Computed values

non-crystalline (HfO2)0.728(SrO)0.246(Al2O3)0.026; DFT (r2SCAN) (remark: a learned potential made the glass); ε(0) 17.0
non-crystalline (Al2O3)0.327(SiO2)0.639(P2O5)0.034; DFT (r2SCAN) (remark: a learned potential made the glass); ε(0) 5.12
non-crystalline (ZrO2)0.562(SiO2)0.357(La2O3)0.081; DFT (r2SCAN) (remark: a learned potential made the glass); ε(0) 17.1
amorphous Ti75Ge15Al10 oxide; DFT (r2SCAN) (remark: a learned potential made the glass); ε(0) 21.7